First-principles data

According to DFT (r2SCAN), Ta$_2$Nb$_3$ in I4/mmm, tetragonal has a density ρ of 11.81 g/cm^3, an energy above the lowest-energy combination of other phases of 6 meV per atom, an E$_{coh}$ per atom of 7.04 eV atom⁻¹ and an electronic DOS g(E$_F$) of 1.35 per eV per atom.
According to DFT (r2SCAN), La$_2$NiAl$_6$Si$_4$ in R$\bar{3}$m, rhombohedral has a density ρ of 3.88 g/cm^3, an energy above the lowest-energy combination of other phases of -6 meV per atom, an E$_{coh}$ per atom of 4.54 eV atom⁻¹ and an electronic DOS g(E$_F$) of 0.22 per eV per atom.
At the r²SCAN+D4 level, TiTa2Se7 in C2/m shows a density ρ of 7.24 g/cm^3, an energy above the lowest-energy combination of other phases of 48 meV per atom and an electronic DOS g(E$_F$) of 0.23 per eV per atom.
At the DFT (r2SCAN) level, PrHf$_4$N$_6$ in Cmcm, orthorhombic shows a density ρ of 11.06 g/cm^3, an energy above the lowest-energy combination of other phases of -74 meV per atom and an electronic DOS g(E$_F$) of 0.09 per eV per atom.
At the r²SCAN+rVV10 level, Ba2IrO5 in Pnma shows a density ρ of 7.66 g/cm^3, an energy above the lowest-energy combination of other phases of -22 meV per atom and an E$_{coh}$ per atom of 5.42 eV atom⁻¹.
According to DFT (r2SCAN), BaHf7RuO16 in P1 has a density ρ of 9.20 g/cm^3, an energy above the lowest-energy combination of other phases of 154 meV per atom and an E$_{coh}$ per atom of 7.32 eV atom⁻¹.
At the DFT (r2SCAN) level, NbPt$_6$Cd in P4/mmm, tetragonal shows a density ρ of 18.05 g/cm^3, an energy above the lowest-energy combination of other phases of -57 meV per atom, an E$_{coh}$ per atom of 5.76 eV atom⁻¹ and an electronic DOS g(E$_F$) of 0.50 per eV per atom.
At the DFT (r2SCAN) level, Zr3CoP2 in Pnma shows a density ρ of 6.53 g/cm^3, an energy above the lowest-energy combination of other phases of 8 meV per atom and an electronic DOS g(E$_F$) of 0.56 per eV per atom.
According to r²SCAN+rVV10, SrMnSb$_2$ in P4/nmm, tetragonal has a density ρ of 5.75 g/cm^3, an energy above the lowest-energy combination of other phases of 6 meV per atom, an E$_{coh}$ per atom of 3.51 eV atom⁻¹ and an electronic DOS g(E$_F$) of 0.15 per eV per atom.
At the DFT (r2SCAN) level, SrIr$_2$Al$_9$ in I4$_1$/amd, tetragonal shows a density ρ of 5.88 g/cm^3, an energy above the lowest-energy combination of other phases of 22 meV per atom, an E$_{coh}$ per atom of 4.61 eV atom⁻¹ and an electronic DOS g(E$_F$) of 0.46 per eV per atom.
At the r²SCAN+rVV10 level, CuMgO2 in Cmme, no. 67 shows a density ρ of 5.33 g/cm^3, an energy above the lowest-energy combination of other phases of 32 meV per atom and an E$_{coh}$ per atom of 4.79 eV atom⁻¹.
At the DFT (r2SCAN) level, Ag2MgGeO4 in I-4 shows a density ρ of 5.69 g/cm^3, an energy above the lowest-energy combination of other phases of 44 meV per atom and an E$_{coh}$ per atom of 4.30 eV atom⁻¹.